First-principles data

Si3Ge5 (P-43m)
functional: r2SCAN meta-GGA
lattice constant a: 5.575 Å

hexagonal Y3Cu2 (P63/m, hexagonal)
functional: DFT (PBEsol)
lattice constant a: 7.491 Å
lattice constant c: 4.745 Å
density: 5.671 g/cm³
mean distance to the nearest neighbour: 2.759 Å
mean distance from Cu to its 2 nearest neighbours: 2.614 Å

InP, gallium incorporated on the indium sublattice, 1 in 16
functional: DFT-LDA
lattice constant a: 5.806 Å
mean distance from the doped site to its 4 nearest neighbours: 2.370 Å
change in volume per atom: -1.393 %

PdNi, (100) thin film, about 13 Å thick ({111} on the underlying cubic axes)
functional: DFT (PBEsol)
lattice constant a: 2.661 Å
lattice constant b: 4.438 Å
mean distance to the nearest neighbour: 2.503 Å
height between the outermost atoms: 10.80 Å

rhombohedral Hf2Zr3Al (R32, rhombohedral)
functional: DFT (PBEsol)
lattice constant a: 5.431 Å
lattice constant c: 14.83 Å

scheelite-type LuVO4 (I41/a, tetragonal)
functional: r2SCAN meta-GGA
lattice constant a: 4.982 Å
lattice constant c: 11.00 Å
density: 7.053 g/cm³
mean distance to the nearest neighbour: 1.825 Å
shortest distance between two atoms: 1.729 Å
lab value: LuVO4 (zircon type, I41/amd): density 6.23 g/cm³

trigonal Ag2GaAlO4 (P-3m1, trigonal), scandium incorporated on the aluminum sublattice, 1 in 4
functional: DFT (PBE)
lattice constant a: 3.020 Å
lattice constant c: 12.44 Å
mean distance from the doped site to its 6 nearest neighbours: 2.097 Å
change in volume per atom: 2.926 %

monoclinic ZrTiP2Cl2 (Pm, monoclinic)
functional: r2SCAN+D3(BJ)
lattice constant a: 5.981 Å
lattice constant b: 3.576 Å
lattice constant c: 6.192 Å
density: 3.409 g/cm³
mean distance to the nearest neighbour: 2.479 Å
β of the conventional cell: 90.03 °